trigonal Sr3Al3Ge2TaO14 [P321] was studied in PBEsol, where its elastic stiffness constant C33 equals 200.9 GPa, its elastic stiffness constant C44 equals 56.41 GPa, its ν_H equals 0.294, its longitudinal wave velocity of the polycrystalline aggregate equals 5.749 km/s, its transverse elastic wave velocity in the polycrystal equals 3.105 km/s and its Debye temperature from elastic constants equals 438.5 K.

tetragonal EuAgGa3 [I4mm] was studied in SCAN+rVV10 (remark: not the ground state), where its volume per atom equals 19.9 A^3/atom.

hexagonal Hf6MnAs2 [P-62m] was studied in r2SCAN, where its volume per atom equals 18.9 A^3/atom.

Within PBEsol, triclinic Cd2CuC10N4O8H14Cl4 [P-1] is found to have a magnetization M of 0.02 μB per atom.

Ni3AlSn2 [P4/mmm] (at 2.5 GPa) was studied in r2SCAN, where its spectral reflectance at 589 nm equals 53.23 %, its RI at 589 nm equals 2.511, its extinction coefficient κ (λ = 589 nm) equals 3.025, its RI at 193 nm equals 1.317 and its extinction coefficient κ (λ = 193 nm) equals 2.685.

Within SevenNet-l3i5 (machine-learned potential), Y6ScGaN8 [P2/m] is found to have a softest optical mode frequency at q = 0 (negative if unstable) of 23.99 cm⁻¹.

Within r2SCAN, tetragonal Rh3CuAl4 [P4/mmm] is found to have a N(E) within ~0.2 eV of E_F of 0.214 states/eV per atom, an arithmetic mean of the Voigt and Reuss shear moduli of 104.8 GPa, an isotropic Young's modulus in the Voigt–Reuss–Hill (VRH) scheme of 265.9 GPa, an elastic stiffness constant C11 of 319.8 GPa, an elastic stiffness constant C12 of 127.4 GPa and an elastic stiffness constant C13 of 137.3 GPa.

rhombohedral Nb8CuNi3In12 [R-3m] was studied in r2SCAN, where its calculated bandgap equals 0.00 eV.

tetragonal CeCoGeH [P4/nmm] (-0.8% biaxial strain in the (110) plane) was studied in r2SCAN (remark: doubtful: the average over energy may be far from the value at the Fermi level itself, and can even change the other way), where its N(E) within ~0.2 eV of E_F equals 0.921 states/eV per atom.

hexagonal CeNiMg [P-62m] was studied in SevenNet-l3i5 (machine-learned potential), where its elastic stiffness constant C44 equals 28.88 GPa, its ν_H equals 0.373, its longitudinal wave velocity of the polycrystalline aggregate equals 3.777 km/s, its transverse elastic wave velocity in the polycrystal equals 1.702 km/s and its Debye temperature from elastic constants equals 208.6 K.

cubic RhFe7 [Fm-3m] (on the lattice of RhNi7) was studied in HSE06, where its calculated bandgap equals 0.00 eV.

Within TM, orthorhombic PtPd2Al [Fmmm] is found to have a N(E) within ~0.4 eV of E_F of 0.592 states/eV per atom.

C5H10N2Se2 [C2/c] was studied in r²SCAN+D3(BJ), where its formation energy from the elements equals -0.04 eV per atom.

Within PET-OMAD-S (machine-learned potential), orthorhombic Ag7Ga [Fmmm] is found to have an arithmetic mean of the Voigt and Reuss shear moduli of 31.31 GPa, an isotropic Young's modulus in the Voigt–Reuss–Hill (VRH) scheme of 85.77 GPa, a ν_H of 0.370, a longitudinal wave velocity of the polycrystalline aggregate of 3.818 km/s, a transverse elastic wave velocity in the polycrystal of 1.736 km/s and a Debye temperature from elastic constants of 229.0 K.

Within vdW-DF2, monoclinic Sr2HfBiO6 [P21/c] (remark: doubtful: it includes the strain energy of another functional's geometry) is found to have a formation energy from the elements of -2.86 eV per atom.

monoclinic Y2S2Se [C2] was studied in MACE-MPA-0+D3(BJ) (machine-learned potential), where its B_0 equals 45 GPa.

orthorhombic Ag2CuF4 [Cmce] (+0.5% biaxial strain in the (001) plane) was studied in SevenNet-0 (machine-learned potential) (remark: doubtful: it relaxed to a cell whose proportions differ from the given one's by over 8%), where its energy relative to the unstrained structure equals 0.082 meV/atom and its mean biaxial stress (tension positive) equals 0.177 GPa.

Within PBEsol+D3, C2H4N4 [Cc] (remark: doubtful: it includes the strain energy of another functional's geometry) is found to have a formation energy from the elements of -0.07 eV per atom.

tetragonal CuIn4AlTe8 [P-42m] was studied in PBEsol, where its volume per atom equals 32.9 A^3/atom.

Within SevenNet-0 (machine-learned potential), Y4Co4Ga [C2/m] is found to have a volume per atom of 19.2 A^3/atom.

Within LDA, MnPt5 [Cmmm] is found to have a magnetization M of 0.72 μB per atom.

tetragonal ordered In0.5Ga0.5Sb [P4/mmm] was studied in LDA, where its elastic stiffness constant C13 equals 28.30 GPa, its elastic stiffness constant C33 equals 127.5 GPa, its elastic stiffness constant C44 equals 7.87 GPa and its ν_H equals 0.372.

UH2O4 [Cmce] (+3% biaxial strain in the (100) plane) was studied in PBEsol+U+SOC, where its m_h* (harmonic average over directions) equals 1.343 m_0, its energy relative to the unstrained structure equals 6.090 meV/atom and its mean biaxial stress (tension positive) equals 2.726 GPa.

GaCoF6 [R-3] (at 5 GPa) was studied in LDA, where its magnetization M equals 0.50 μB per atom.